1. reaction RuCp(CO)* → Ru(CO)* + (Cp)* on Ru(0001): RPBE//rev-vdW-DF2 (remark: close to its periodic image, so may depend on the cell's size; DFT didn't follow the whole path) activation energy (E_a) relative to the adsorbed reactant state 1.39 eV